(110)-oriented tetragonal manganese mononitride surface (space group #87), 10.5-Å-thick slab by PBEsol -> electron work function 5.4 eV
GdCu4In (space group F-43m), neutral In vacancy, 24-atom cell by BEEF-vdW (remark: doubtful) -> total spin magnetic moment of the cell 28.69 μ_B, largest single-site spin moment (m$_{max}$) 6.789 μ_B